At the r2SCAN meta-GGA level, a Ga atom (bonded to 5 O at 1.85 to 2.05 Å) in amorphous Ga-Zn oxide (Ga:Zn = 5:1) (defect-free, quenched sample 5) (remark: such values missed their lab check; a learned potential made the glass) shows a ⁷¹Ga quadrupolar coupling constant C_Q of -17.8 MHz and an asymmetry parameter of the nuclear quadrupole interaction of 0.08.

According to r2SCAN meta-GGA, In at the (10-13)[1-210] symmetric tilt grain boundary in hcp Ru (substituting for Ru 3.6 Å from the boundary plane, one solute atom per 0.67 nm²) (remark: this method missed its lab check) has a segregation energy ΔE_seg from a bulk Ru substitutional site (negative if bound) of -0.11 eV.

According to DD-PBE0 on HSE06 geometries, Hf on Al's site in wurtzite AlN (P63mc) (charge 0, spin 1/2, about Cs symmetry, nucleus: Al with 4 N at 1.87 to 1.89 Å, 3.26 Å from the atom with the most spin) has an e²qQ/h of ²⁷Al of 1.43 MHz and a ∫(ρ↑ − ρ↓) dV over the atom's Voronoi cell of 0.010 electrons.

At the LDA on r²SCAN+rVV10 geometries level, a free-standing HfO2 slab (parent phase: polar orthorhombic Pca21, orientation: (101), cation layers: 8) (polar axis c, with 1 HF taken up on each face per 36 Å² cell) (remark: not checked against measurements; includes the effect of the field from its faces' net charge; it may have no barrier to the lower form; only metastable) shows a surface excess energy per unit area relative to the parent crystal and gaseous HF at 0 K, averaged over both sides of 0.846 J/m2 and an energy measured from the monoclinic (P21/c) bulk and a reservoir of free HF at 0 K of 288.9 meV per cation.

At the ωB97M-V/SMD//B3LYP-D4 level, the cleavage of the Si–Ge bond by aqueous HF2⁻ in the Si(OH)3-Ge(SiH3)3 cluster model of SiGe (3 further explicit waters, etchant at 1 mol/L, associative path) (remark: this method missed its lab check) shows a ΔEel(separated reactants → product complex) of -155.7 kJ/mol.

At the r²SCAN+rVV10 level, the reaction O-Zr(NEtMe)3* + N2H4 → O-Zr(NEtMe)2(NHNH2)* + HNEtMe (co-reactant's ligand exchange; following O-H* + Zr(NEtMe)4 → O-Zr(NEtMe)3* + HNEtMe; the grafted Zr is bonded to one O and one OH of the surface) on low-cristobalite SiO2(101) carrying 4.9 single (Q³) SiOH groups per 100 Å² (1.63 nm² cell) (remark: not checked against measurements; other bonds change too) shows a ΔE from infinitely separated reactants to infinitely separated products of -1.44 eV and an E(adsorbed products before desorption) − E(separated reactants) of -1.38 eV.

At the r2SCAN meta-GGA level, a Zn atom (neighbours O at 1.93, 2.18 and 2.36 Å; H at 1.53 Å; nearest metal Zn at 2.83 Å; 1.53 Å from the defect) at an O vacancy holding two H (charge 0; as two H on metals; the missing O was bonded to 1 Ga and 3 Zn; nearest metals Ga at 1.8 Å, Zn at 2.1 Å, Zn at 2.2 Å, Zn at 3.1 Å and Zn at 3.2 Å) in amorphous oxide of Ga and Zn in the atomic ratio 1:2 (remark: such values missed their lab check; a learned potential made the glass; includes a lasting rearrangement of the glass) shows a ⁶⁷Zn NMR quadrupolar coupling parameter C_Q of -52.5 MHz and an asymmetry parameter of the nuclear quadrupole interaction of 0.79.

At the DFT (PBEsol) level, α-PbO2-type TiO2 with 2 W for Ti and 1 Ti vacancy in 16 formula units (lowest arrangement found, stress-free) (remark: the same calculation in r2SCAN+rVV10 missed its lab check; these methods wrongly put other TiO2 phases below rutile; the α-PbO2-type cell's phonons weren't tested) shows a total energy with respect to the rutile phase of 7.8 meV per formula unit.

At the PBEsol ΔSCF on r²SCAN+rVV10 geometries level, a surface N atom (bonded to 2 H, and to C of the adsorbate; 0.8 Å above the adsorbate-free surface's top heavy atom; one of 2 alike) beside reacted hexafluorobutadiene (turned into C4H4F6N2 (with H4N2 from the slab, on Si)) on Si(100)-2×1 surface saturated with H–Si–Si–NH2 dimers, all oriented the same way within a row (coverage 0.85 per nm²) (remark: its lab check passed, but had no case like this; other products may be lower) shows a N 1s core ionization energy (relative to the vacuum level of the surface with no adsorbate, calibrated using one experimental peak) of 404.10 eV.

At the PBEsol on r²SCAN+rVV10 geometries level, a zero-bias MIM junction of FE HfO2(111) (Pca2_1) with Ru(0001) on both sides (6 cation planes thick, hcp Ru strained to fit the film, abrupt single-domain model, polarization counted from cubic fluorite, with 1/2 F added for each outermost cation at its top interface, polarized toward the top interface) (remark: not checked against measurements) shows an electron barrier shift ΔΦe at the upper interface (nonstoichiometric minus stoichiometric) of -0.04 eV.

At the DD-r²SCAN level, a vacancy of As next to interstitial H in zinc-blende GaAs (F-43m) (net spin 1 μB at charge +1 and 0 μB at charge 0) (remark: one charge is never the lowest (negative U); one vibration describes it poorly; from an extrapolated curve; such barriers missed their lab check, and real ones can be far lower) shows a Marcus barrier for conduction-band electron capture by the +1 charge state of 0.03 eV, a classical thermal barrier for hole capture from the 1D configuration-coordinate model, starting charge state 0 of 0.08 eV and an activation barrier for capture of a hole at charge 0, Marcus model of 0.05 eV.

At the RPBE-D3//r²SCAN+rVV10 level, PH3 adsorbed on germanium (100)-(2×1) with one SH and one H on every dimer, the SH groups lined up on the same side of the row (coverage 0.78 per nm², intact) (remark: not checked against measurements) shows an Ead (negative values indicate attraction to the surface) of -0.19 eV.

At the r²SCAN+rVV10 level, wurtzite ZnO with Be on 8.33% of the cation sites ((0001) film at +1% biaxial strain, one quasi-random Zn44Be4O48 cell, uniform polarization reversal through the layered hexagonal structure) (remark: not checked against measurements) shows an activation barrier for ferroelectric switching of 202.1 meV per formula unit, an energy of the polarization-reversed state with respect to the starting state, for a fixed dopant arrangement of 0.0 meV per formula unit and a Ps = ΔP/2 along the c axis of 83.6 μC cm⁻².

According to HSE06 hybrid DFT, H at an interstitial site in amorphous In-W-Zn oxide (In:W:Zn = 3:1:2 at. ratio) (155-atom sample no. 5, Fermi level at the conduction band minimum, against ½H2) (remark: a learned potential made the glass; not checked against measurements; includes a lasting rearrangement of the glass) has an E_form at the most stable site (OH beside 2 trapped e⁻, q = -1) of -1.47 eV.

According to transition-state theory with Eckart tunneling on ωB97M-V//ωB97X-D3(BJ) (ωB97X-V for some structures), the homogeneous gas-phase protolytic reaction between WHBr4 and H2 producing WH2Br3 and HBr (remark: this method missed its lab check on rates; strong spin-orbit coupling is left out) has a base-10 logarithm of the limiting high-pressure rate constant k∞ in cm³ molecule⁻¹ s⁻¹ at 100 °C of -24.0, a base-10 logarithm of the limiting high-pressure rate constant k∞ in cm³ molecule⁻¹ s⁻¹ at 200 °C of -21.4, a base-10 logarithm of the limiting high-pressure rate constant k∞ in cm³ molecule⁻¹ s⁻¹ at 300 °C of -19.7 and a base-10 logarithm of the limiting high-pressure rate constant k∞ in cm³ molecule⁻¹ s⁻¹ at 400 °C of -18.5.

According to r²SCAN+rVV10, V_O near the interface of HfO2/SiO2 on Si0.5Ge0.5(001) pseudomorphically strained to Si (0.3 Å into the Si0.5Ge0.5 from interface 1, the upper (001) face of Si0.5Ge0.5 against SiO2, total charge 0, reaction: Si-Si + HF → Si-F + H-Si) (remark: one path at one site in one model; an end point may not be fully relaxed; more than one step, with one saddle converged; not checked against measurements) has an ETS relative to neutral site + HF(g) of 1.11 eV.